compound, space group, functional, result
InCa3O, Pm-3m, r2SCAN, mean Bader basin volume (Ca) 14.9 Å³; mean Bader basin volume (In) 53.2 Å³; mean Bader basin volume (O) 16.8 Å³
pyrochlore Ti2Sm2O7, -, r2SCAN, mean Bader basin volume (Sm) 14.8 Å³; mean Bader basin volume (Ti) 6.9 Å³; mean Bader basin volume (O) 12.9 Å³